DFT results

Crystal; Space group; Case; Method; Remark; Surface energy [J/m²]
Cu3Zn; Pmmm; (110) surface, 4.2 Å film; MACE-MPA-0 (machine-learned potential); -; 1.0
ordered In₀.₅Ga₀.₅AlO₃(101̄0) slab; P3̄m1, trigonal; 8.2 Å slab; PBE+D3(BJ); doubtful: it includes the strain energy of another functional's geometry; 1.3
Al2AsBi; R3m; (11-20) surface, 6.4 Å film; PET-OMat-S (machine-learned potential); -; 0.4
ordered Hf₀.₅Ti₀.₅N(110) slab; P4/mmm, tetragonal; 4.4 Å slab; DFT (PBE); doubtful: it includes the strain energy of another functional's geometry; 1.4
SrCa₂F₆(100) slab; I4/mmm, tetragonal; 3.9 Å slab; PET-MAD-S 1.6 (machine-learned potential); -; 0.6
Mg₂Sn₂As₃(112̄0) slab; R3m, rhombohedral; 10.1 Å slab; DFT (PBE); -; 0.3
GeSiN₂O(100) slab; P2₁, monoclinic; 9.6 Å slab; MACE-MPA-0 (machine-learned potential); -; 1.6
TlGaAlP3; Imm2; (010) surface, 8.0 Å film; r2SCAN+D3(BJ); doubtful: it includes the strain energy of another functional's geometry; 0.9